Formula  Symmetry  System  Theory  DOS within ~0.2 eV of EF [states/eV per atom]  Energy difference ΔE with respect to the unstrained lattice [meV per atom]  σ (uniaxial, tension positive) [GPa]
BaAs3  C2/m  +2% uniaxial strain along [001], other dimensions held  AM05  0.120  2.076  1.142